Computed values

Sc2S (space group No. 164), with the lattice vectors of Sc2Se
functional: MS-PBEl
near-Fermi-level density of states (DOS, window half-width ≈ 0.2 eV): 1.148 states/eV per atom
average Fermi velocity: 2.370 10⁵ m/s

GaAl3AsSb3 (space group Amm2)
functional: N12
VRH shear modulus G: 32.25 GPa
E_VRH: 81.30 GPa
Poisson's ratio from the Hill-averaged bulk and shear moduli: 0.261
estimated Vickers hardness (empirical correlation): 4.870 GPa
speed of sound (longitudinal, polycrystalline): 4.689 km s⁻¹
S-wave velocity of the polycrystalline material: 2.668 km s⁻¹

Mg6Tl2N (space group No. 225)
functional: HSEsol+SOC
computed band gap E_g: 0.00 eV

MgNbCuNi (space group No. 216)
functional: HSEsol
near-Fermi-level density of states (DOS, window half-width ≈ 0.2 eV): 0.288 states/eV per atom
average Fermi velocity: 3.768 10⁵ m/s

PdIn (space group No. 221), ε_biax = -1% in the (111) plane
functional: r²SCAN+rVV10
volume per atom: 17.1 Å^3/atom

ordered W0.5Mo1.5Nb (space group No. 38)
functional: r²SCAN+SOC
volume per atom: 16.4 Å^3/atom

ZnCd2S2Se (space group Imm2)
functional: r²SCAN
enthalpy of formation: -0.83 eV/atom

RbNaTeCl6 (space group No. 149), -3.6% uniaxial deformation along [1-100], cell otherwise fixed
functional: r²SCAN
strain energy: 2.858 meV per atom
uniaxial normal stress (compression negative): -0.780 GPa

ScZrW4 (space group No. 216), ε_biax = -2.25% in the (111) plane
functional: r²SCAN
near-Fermi-level density of states (DOS, window half-width ≈ 0.2 eV): 0.647 states/eV per atom
strain energy: 21.58 meV per atom
average in-plane normal stress (+ tensile, − compressive): -8.616 GPa

VMoSi2 (space group Pmm2), on the lattice of TiMoSi2
functional: HSE
near-Fermi-level density of states (DOS, window half-width ≈ 0.2 eV): 0.540 states/eV per atom
average Fermi velocity: 5.179 10⁵ m/s

cubic zirconia
functional: r²SCAN
average ε_∞: 5.320
n_∞ (orientational average): 2.307
extraordinary minus ordinary refractive index: 0.000
expt.: electronic permittivity = 4.8 (cubic), refractive index = 2.15 (cubic, single crystal, at 589 nm); ZrO2 (baddeleyite, P21/c): size of the birefringence = 0.07 (greatest minus least index)

YScAlN3 (space group P3m1)
functional: LDA
computed band gap E_g: 0.24 eV